DFT results

Pt3PdSi2 (C222) by PBEsol => density of states within about 0.2 eV of the Fermi level 0.303 states/eV per atom, shear modulus (Hill average) 65.89 GPa, Young's modulus (Hill average) 179.6 GPa, Drude plasma energy (mean over directions) 6.994 eV, resistivity times mean free path, ρλ (mean over directions) 10.58 10⁻¹⁶ Ω m², Poisson's ratio (Hill average) 0.363
hexagonal LiO (P63/mmc), -1% biaxial strain in the (11-20) plane by BEEF-vdW => energy relative to the unstrained cell 1.161 meV/atom, mean in-plane stress, positive in tension -1.787 GPa